formula  functional  remark  activation barrier from the adsorbed reactant [eV]
loss of one O atom from adsorbed MoO2F to the Mo(111) surface, leaving MoOF* and O*  optB88-vdW//rev-vdW-DF2  the same calculation in rev-vdW-DF2 missed its lab check  0.95
splitting of CCCCC* into co-products CCC* and C2* on the (10-15) face of ruthenium  r2SCAN+rVV10//rev-vdW-DF2  the same calculation in rev-vdW-DF2 missed its lab check  0.74